Calculations on an O atom (bonded to 1 In and 2 Ga at 1.84 to 2.05 Å) in amorphous In-Ga-O with In:Ga = 1:2 (melt-quench model no. 6, without defects) with HSE06 on r²SCAN geometries (remark: such values missed their lab check; a learned potential made the glass) yield a ¹⁷O C_Q of 5.37 MHz.
Calculations on Fe on Ga's site next to interstitial N in wurtzite GaN (P63mc) (charge 0, spin 2, about Cs symmetry, nucleus: Ga with 4 N at 1.94 to 1.96 Å, 3.16 Å from the atom with the most spin, mean of 2 alike) with PBEsol on HSE06 geometries yield a ⁶⁹Ga quadrupolar coupling constant CQ of -4.23 MHz and a local spin population from Voronoi analysis of 0.014 electrons.
With r2SCAN meta-GGA, we obtain for BeO (wurtzite), Zn content 16.7% of cation sites (zero external stress, single Be40Zn8O48 SQS cell, concerted ferroelectric switching via layered hexagonal geometry) a c-axis spontaneous polarization, half the polarization change on switching of 115.2 μC/cm².
With r²SCAN ΔSCF on r²SCAN+rVV10 geometries, we obtain for an N atom (in C4H13N2OTi; bonded to 2 C and Ti; one of 2 alike) of the adsorbed product of the step O-Ti(NMe2)3* + OH → O-Ti(NMe2)2(OH)* + NMe2 (earlier: Ti(NMe2)4 binds at O-H and loses NMe2 as HNMe2) on surface-hydroxylated anatase TiO2(001) (4.7 OH_t/nm²) (at a coverage of 0.78/nm²) (remark: its lab check passed, but had no case like this; the real surface's full reconstruction is left out; the product may have lower forms) a N 1s binding energy (referenced to the vacuum level of the adsorbate-free surface, calibrated to one measured line) of 402.86 eV.
With r²SCAN+rVV10, we obtain for the band of the symmetric Si-Cl stretch of Cl bonded to Si (one mode per cell) at the reacting site before the step O-SiHCl2* + H2O → O-SiHCl(OH)* + HCl (earlier: SiHCl3 binds at O-H and loses Cl as HCl) on amorphous SiO2 surface with 4.1 OH groups per nm² (lateral cell size 1.5 nm²) (remark: not checked against measurements; one small patch, and a learned potential made the glass; less sure, as it couples to atoms that were held) an IIR per cell (E ⊥ surface) of 0.0 km/mol.
Calculations on a free-standing [111] nanowire (d = 0.47 nm) of Ni (Fm-3m) (10 atoms/cell, 300 K, I ∥ wire axis) with RPBE on rescaled PBEsol geometries (remark: not checked against measurements; a lower magnetic state may have been missed; very sensitive to the Fermi level) yield a conductance in the ballistic limit of 2.42 G₀, an area-normalized ballistic conductance of 1.03 ×10¹⁵ S/m², a Sharvin conductance per unit area relative to the bulk value of 0.620, a CRTA conductivity divided by the bulk value at identical τ of 0.562 and a G↑/(G↑ + G↓) in the ballistic limit (↑ = majority spin) of 41 %.
With r2SCAN meta-GGA, we obtain for an O atom (bonded to 1 Ga and 2 Zn; 3.65 Å from the defect) at interstitial H (charge +1; as a hydroxyl; nearest metals Zn at 2.3 Å, Zn at 2.3 Å, Ga at 2.4 Å, Zn at 2.5 Å and Ga at 3.0 Å) in amorphous Ga-Zn oxide (Ga:Zn = 1:1) (remark: not checked against measurements; a learned potential made the glass; without the cell's charged background, about 0.2 eV higher per unit of positive charge; with the core hole its sign may differ) an O 1s BE shift (initial state only) vs. mean O BE of the defect-free film of -0.12 eV and an O 1s binding energy shift without final-state effects, relative to the same atom in the absence of the defect of 0.15 eV.
With r2SCAN meta-GGA, we obtain for a defect pair of substitutional F on the C site and substitutional Ti on the Si site in 4H-SiC (P63mc) (4H structure, charge state +1, at the carbon site coordinated by 4 Si at 1.88 to 1.90 Å and the silicon site coordinated by 4 C at 1.88 to 1.89 Å) (remark: such values missed their lab check) an initial-state C 1s core-level binding energy shift relative to the pristine crystal for an atom 2.3 Å from the defect center of 0.11 eV, a Si 2p core-electron binding energy shift ΔCEBE referenced to defect-free bulk (initial-state model, mean of 2 atoms at a distance of 2.4 Å from the defect centre) of 1.57 eV, an initial-state Si 2p core-level binding energy shift relative to the pristine crystal for an atom 2.5 Å from the defect center of -0.23 eV, a C 1s core-electron binding energy shift ΔCEBE referenced to defect-free bulk (initial-state model, mean of 2 atoms at a distance of 2.7 Å from the defect centre) of 0.12 eV, a carbon 1s initial-state chemical shift in binding energy, referenced to the perfect lattice and averaged over the 2 atoms in the lower-valued of 2 distinct sets lying 3.1 Å from the centre of the defect of 0.47 eV and an initial-state ΔEB(C 1s) w.r.t. perfect crystal (avg. of 2 atoms at r = 3.1 Å from defect center, higher-valued of 2 site types at this r) of 0.94 eV.
Calculations on the gas-phase insertion Ti(CH3)2Cp2 + SiCl2 → Ti(SiCl2CH3)(CH3)Cp2 with PBE0-D3(BJ)//ωB97X-D3(BJ) (remark: the same calculation in ωB97M-V missed its lab check on transition metals' reaction enthalpies) yield a 298 K reaction enthalpy of -258.2 kJ/mol.
With harmonic transition-state theory on RPBE//rev-vdW-DF2, we obtain for the decomposition of MoOI* into MoI* and O* over the Mo/Si-terminated (110) facet of MoSi2 in its tetragonal phase (remark: the saddle has no imaginary mode on a rigid slab) a lg(k_fwd/s⁻¹) at 200 °C of -0.4, a lg(k_fwd/s⁻¹) at 300 °C of 1.8, a lg(k_fwd/s⁻¹) at 400 °C of 3.4 and a base-10 logarithm of the per-site reverse rate constant in s⁻¹ at 300 °C and unit coverages of 9.1.
With HSE06 on r²SCAN geometries, we obtain for an O atom (bonded to 2 Ga and 2 Zn; to 2 Ga and 1 Zn without the defect; 3.51 Å from the defect) at an O vacancy holding one H (charge +1; as H on metal; the missing O was bonded to 3 Ga; nearest metals Ga at 1.8 Å, Ga at 1.8 Å, Ga at 2.0 Å, Zn at 2.9 Å and Ga at 3.0 Å) in amorphous Ga-Zn-O with Ga:Zn = 5:1 (remark: such values missed their lab check; a learned potential made the glass) a ¹⁷O C_Q of 4.15 MHz.
Calculations on gaseous SiCl3(OCH2CF3) (name: trichloro(2,2,2-trifluoroethoxy)silane) with G0W0@ωB97X-D3(BJ)//ωB97X-D3(BJ) yield an ionization energy of occupied level 13, counted from the highest, degenerate levels grouped of 16.0 eV, an ionization energy of occupied level 14, counted from the highest, degenerate levels grouped of 17.0 eV, an ionization energy of occupied level 15, counted from the highest, degenerate levels grouped of 17.0 eV, an ionization energy of occupied level 16, counted from the highest, degenerate levels grouped of 17.5 eV, an ionization energy of occupied level 17, counted from the highest, degenerate levels grouped of 19.0 eV and an ionization energy of occupied level 18, counted from the highest, degenerate levels grouped of 19.6 eV.
With rev-vdW-DF2, we obtain for an ordered monolayer of the amine C4H11N (R-NH2 → RNH2*, R = butyl) on pristine (0001) facet of Re (grafting density 5.08 molecules/nm², 1 per simulation cell) (remark: this kind of calculation missed its lab check) a film thickness from the topmost atom of the uncoated substrate to the topmost atom of the monolayer, ignoring hydrogen of 6.9 angstrom.
Calculations on the reaction CuCl* + H* → Cu* + HCl* on Al/Cu-terminated θ-CuAl2(101) with rev-vdW-DF2 (remark: the saddle is only one stage's, and another may be higher; DFT didn't follow the whole path) yield a breaking Cu-Cl bond distance at the TS of 2.43 angstrom, a Cl-H bond length in the transition state (forming bond) of 1.49 angstrom, a magnitude of the imaginary frequency at the transition state in the rigid-slab approximation of 497 cm-1, a Bader charge on the adsorbate in the transition state (net) of -0.99 e and a ΔZPE‡ (forward) of -0.10 eV.
Calculations on a Ga atom (bonded to 4 O; to 5 O without the defect; 3.06 Å from the defect) at interstitial H (charge -1; as H on metal; nearest metals In at 1.8 Å, In at 2.0 Å, Ga at 3.1 Å, Ga at 3.5 Å and Ga at 3.7 Å) in amorphous In-Ga-O with In:Ga = 1:1 with r2SCAN meta-GGA (remark: such values missed their lab check; a learned potential made the glass; usually not the lowest form at this charge) yield a C_Q (e²qQ/h) of ⁷¹Ga of -21.0 MHz and an EFG asymmetry parameter η of 0.63.
With HSE06 hybrid DFT, we obtain for a •N≡Si2Al dangling bond with an added H, near the interface of Si3N4 on polar-face Al0.25Ga0.75N (d = 1.1 Å into a-Si3N4 from the metal-polar (0001) Al0.25Ga0.75N interface (#1)) (remark: one site in one model; a lower structure may be missing; the defect moves or rebonds away from this site; not checked against measurements) an EB for H relative to H_i 5.7 Å into a-Si3N4 (EF at Al0.25Ga0.75N CBM, EB > 0 bound) of -1.31 eV.
Calculations on Au on Si's site next to interstitial vanadium (V, which isn't a vacancy) in diamond cubic Si (Fd-3m) (charge +1, spin 1/2, about C2v symmetry, nucleus: Si with 3 Si at 2.35 to 2.39 Å, 1 V at 2.43 Å and 1 Au at 2.46 Å, 2.43 Å from the atom with the most spin, mean of 2 alike) with HSE06 hybrid DFT (remark: the ground state is unsure; may be spin-contaminated; the isotropic part lacks core polarization) yield an isotropic HFCC of ²⁹Si of 92.9 MHz and an anisotropic ²⁹Si hyperfine constant b (A∥ = a + 2b) of 18.2 MHz.
Calculations on a near-interface V_O at the 4H-SiC(1-100)/SiO2 interface (1.3 Å from interface 1 in a-SiO2, coordinated by 2 Si) with r2SCAN meta-GGA (remark: one site in one model; its rebonding leaves an atom further out short of a bond; not converged with the cell's size; the same calculation in HSE06 missed its lab check) yield a U_eff (q = +1) of -1.65 eV.
With r²SCAN with HSE06 band edges, we obtain for substitutional Nb on the Ga site in luzonite-type AlGa3As4 (ordered alloy) (remark: less sure for a partly filled d or f shell; a charge may not be stable) a charge-state transition level (2+/1+) referenced to the VBM of 0.03 eV and a charge-state transition level (2+/1+) under the CBM of 1.65 eV.
Calculations on the Σ3 (110) twist grain boundary in bcc Mo (loaded normal to the GB at 0 K, lateral dimensions fixed, 39-site bicrystal, minimum width 2.7 Å, GB spacing 15 Å, 450 eV cutoff, strain relative to the clean bicrystal length, tension positive) with DFT (PBEsol) yield a normal stress σn (ε = 18%) of 41.5 GPa and a normal stress σn (ε = 18.75%) of 42.1 GPa.
With HSE06 hybrid DFT, we obtain for an adatom of Ca on free-standing monolayer 2H-WS2 a stable charge state at midgap Fermi level of 1 e, a maximum stable defect charge q_max of 2 e and a lowest thermodynamically stable charge state of 0.00 e.
Calculations on the etch step (*NH)2(*O)SiF + HF(g) → (*NH)(*O)SiF2 + *NH2 (HF breaking the Si-N back bond, with a neighbouring group of the surface as the proton's relay) on amorphous Si2N2O with 1.7 NH2, 3.4 OH and 3.4 NH per nm² (at a site where one Si atom starts bonded to F at 1.59, O at 1.64, N at 1.69, N at 1.71 Å, 1.18 nm² cell) with rev-vdW-DF2//r²SCAN+rVV10 (remark: r2SCAN+rVV10 missed its lab check on barriers; its edge-sharing tetrahedra may be unusually reactive; one patch of a glass that a learned potential made; one site of one small amorphous model; the surface is metastable, as it has a lower form) yield an activation energy from the adsorbed state of 1.25 eV, a saddle-point energy relative to the separated reactants of 0.35 eV, a barrier height for the reverse reaction of 1.46 eV and a largest cumulative energy rise between any state and a later one on the reaction pathway of 1.25 eV.
With HSE06 hybrid DFT, we obtain for a defect pair of substitutional N on the O site and substitutional Na on the Mg site in MgO (charge +1, spin 1/2, about Cs symmetry, nucleus: N with 1 O at 1.46 Å, 4 Mg at 1.96 to 2.38 Å and 1 Na at 2.70 Å, part of the defect and with the most spin) (remark: this charge is never the stable one) an isotropic hyperfine parameter A_iso of ¹⁴N of 21.9 MHz, a ¹⁴N anisotropic hyperfine constant b (A∥ = a + 2b) of 38.5 MHz, a ¹⁴N NQCC of -9.10 MHz, an EFG asymmetry parameter η of 0.47, a local spin population from Voronoi analysis of 0.738 electrons and a spin-up minus spin-down s occupation in the atom's PAW sphere of 0.018 electrons.
With G0W0@ωB97X-D3(BJ)//ωB97X-D3(BJ), we obtain for gaseous FeCpH(CO)2 (name: dicarbonyl(cyclopentadienyl)hydridoiron) (remark: not checked against measurements) an ionization energy of occupied level 19, counted from the highest, degenerate levels grouped of 34.3 eV.
Calculations on the band of the O-H stretch of weakly hydrogen-bonded OH bonded to three La (the higher in wavenumber of 2 such; 2 modes per cell) at the reacting site before the step O-H* + HfCl4 → O-HfCl3* + HCl on hydroxylated h-La2O3(0001) slab carrying 10.0 OH groups per nm² (lateral cell size 1.2 nm²) with DFT (PBEsol) (remark: not checked against measurements; one of several forms of this termination; rough, from few k-points) yield an IIR per cell (in-plane, x + y) of 460 km/mol.
With r2SCAN meta-GGA, we obtain for cleavage through a sheet of Al on Ru sites in the (0001) plane of Ru (P63/mmc) (7.9 Al per nm² or 1 per 2 primitive cells of the plane, neutral cell, cut between atomic planes 2.13 Å apart) (remark: not checked against measurements; r2SCAN probably overstates the clean faces' magnetism) a relaxed work of separation W_sep (both surfaces combined) of 4.72 J/m^2.
Calculations on an In atom (with a share of the trapped electrons; neighbours O at 2.12, 2.14 and 2.16 Å; nearest metal Zn at 2.54 Å; 2.86 Å from the defect) at interstitial H (charge -1; as a hydroxyl; nearest metals Zn at 2.3 Å, In at 2.6 Å, Ga at 2.8 Å, In at 2.9 Å and Zn at 3.0 Å) in amorphous In-Ga-Zn oxide (In:Ga:Zn = 5:1:3) with r2SCAN meta-GGA (remark: a learned potential made the glass; it may ionize in a larger cell; metals trap two of the electrons, and in HSE06 such forms are almost never as stable as charge +1) yield an excess s-electron population in the atomic sphere over that of the same atom in the absence of the defect of 0.17.
Calculations on Pmc21 MgZnO2 doped with 1.3×10^21 cm^-3 Nb on Mg sites (6.25% substitution) (ordered alloy phase, periodic dopants in the neutral charge state, undoped r2SCAN lattice vectors, spin-orbit effects omitted) with r2SCAN meta-GGA (remark: not checked against measurements) yield a valence-band shift ΔEv relative to the undoped crystal, aligned at the host cores of -0.060 eV, a Bloch spectral weight of the VB edge of 93 %, a fraction of the valence band edge state on niobium of 0.3 %, an exchange splitting of the valence band maximum (minority minus majority spin) of 0.008 eV, a doping-induced conduction band edge shift (aligned at the host cores) of -0.072 eV and a spectral weight retained by the conduction band edge of 97 %.
With r²SCAN molecular dynamics, we obtain for one impact of a neutral 25 eV He atom on restructured a-Si3N4 with NH2 and NH (incidence: normal, impact parameters: 1.12 Å (N, 4.2 Å deep) and 0.41 Å (Si, 5.2 Å deep), slab temperature: 0 K, depth origin: topmost host atom, positive downward) (remark: the pseudopotentials make the closest collision's repulsion too low; one trajectory, not a mean; a learned potential made the glass) an E_kin,proj(t = 54.3 fs) of 13.63 eV.
With binary-encounter-Bethe (BEB) theory on Hartree-Fock orbitals with an ωB97M-V threshold, we obtain for gaseous WF (name: tungsten monofluoride) (remark: not checked against measurements; its ionization threshold is unsure) a Maxwellian-averaged ionization rate coefficient at an electron temperature of 2 eV of 5.6e-16 m³/s.
Calculations on the reaction Ga (adatom) + Si (top layer) → Ga (top layer) + Si (adatom) (an adatom's exchange into the top layer) on clean Si0.75Ge0.25(001)-(2×1) surface of a layer commensurate with the silicon lattice (−1.0% in-plane strain) (2.36 nm² slab cell) with transition-state theory on rev-vdW-DF2//r²SCAN+rVV10 (remark: not checked against measurements; a bare dimer is flat rather than buckled in some state; its electronic state is in doubt; one random arrangement of the alloy) yield a log10 of k in 1/s for the activated step at a temperature of 400 °C of 2.4, a log10 of k in 1/s for the activated step at a temperature of 600 °C of 4.7, a log10 of k in 1/s for the activated step at a temperature of 800 °C of 6.2 and a log10 of k in 1/s for the activated step at a temperature of 1000 °C of 7.3.
Calculations on SiH4 on Si-terminated CoSi2(111) with 9.9 Cl atoms per nm² preadsorbed (simulation cell of 1.12 nm² in the surface plane) with optB88-vdW//rev-vdW-DF2 (remark: the same calculation in rev-vdW-DF2 missed its lab check on clean surfaces; the surface itself rearranges; the layer has a lower arrangement that the search missed; may include a further rebuilding of the surface) yield an adsorption energy (negative values indicate binding) of -0.25 eV and a change in adsorption energy relative to the clean surface (positive = weaker binding) of 0.01 eV.